DFT results

Formula & Space group & Case & Method & Remark & Ionisation potential from a semi-local functional [eV] & Electron affinity Eea calculated with a semilocal XC functional [eV] \\
\hline
(101̄2) Cs₃AuI₂ surface & P3̄m1 & against: Si & r2SCAN+rVV10 & - & 4.90 & 1.32 \\
CsCaSiTe3 & P-31m & (0001) surface & r2SCAN+rVV10 & - & 2.51 & 0.31 \\
(001) CaHg₃Cd₃O₆(OH)Cl surface & C2/m & against: GaN & r2SCAN+rVV10 & - & 8.50 & 7.58 \\
(010) InNbMoO₇ surface & Pca2₁ & - & r2SCAN+rVV10 & - & 8.98 & 6.24 \\
(001) SnMoO₄F₂ surface & P1̄ & - & r2SCAN+rVV10 & - & 9.36 & 7.00 \\
(010) GeSi₁₁C₁₂ surface & Pm & against: water & r2SCAN+rVV10 & - & 5.92 & 3.43 \\
(110) InGaTeO₆ surface & P4₂nm & - & r2SCAN+rVV10 & about 0.7 eV more on a face of like energy & 8.10 & 6.54 \\
(011̄2) TlAlF₆ surface & R3̄ & - & r2SCAN+rVV10 & about 0.8 eV less on a face of like energy & 10.76 & 6.82 \\
(111) half-Heusler ZrPtSn surface & - & against: TiO2 & r2SCAN+rVV10 & from the mean of two faces 1.1 eV apart & 4.17 & 3.05 \\
(100) ZnTi₂O₂(AsO₄)₂ surface & P2₁/c & against: Si & r2SCAN+rVV10 & about 0.4 eV less on a face of like energy & 8.22 & 4.70 \\
(010) GeSi₁₇C₁₈ surface & Pm & against: Si & r2SCAN+rVV10 & - & 5.94 & 3.47 \\
(100) AlP surface & Pbca & against: water & r2SCAN+rVV10 & - & 5.85 & 3.54 \\
(001) GaTi₄Ge₂SbO₁₆ surface & Pmma & - & r2SCAN+rVV10 & - & 7.88 & 7.50 \\
(112̄0) Zn₃SeO₆ surface & R3̄ & - & r2SCAN+rVV10 & about 0.9 eV more on a face of like energy & 6.52 & 4.82 \\
(0001) CsGa(SeO₄)₂ surface & P3̄ & - & r2SCAN+rVV10 & - & 5.96 & 1.93 \\
Al2(CO3)3 & P63/m & (10-11) surface & r2SCAN+rVV10 & - & 8.04 & 2.11 \\